First-principles data

Calculations on the substitutional Mn-S pair (both on Cu sites) in copper (Cu) in Fm3̄m, No. 225 (108-site supercell, 3.60 Å apart, on lattice sites 3.57 Å apart, sharing 4 host neighbours) with r2SCAN yield a closest S-Cu contact of 2.56 angstrom and an off-centre shift of sulfur relative to its lattice site of 0.00 angstrom.